DFT results

We ran HSE06 on ordered Ga0.25Al0.75As (Pmn2_1, No. 31) and found that its computed band gap is 2.02 eV. In the lab, Ga0.25Al0.75As (alloy, F-43m) shows a band gap of 2.0 eV (300 K, indirect, Schottky barrier photoresponse).
When BeAl2GeAs4 (I-42m, No. 121) is calculated with r2SCAN, the shear modulus is 50 GPa and the E is 123 GPa.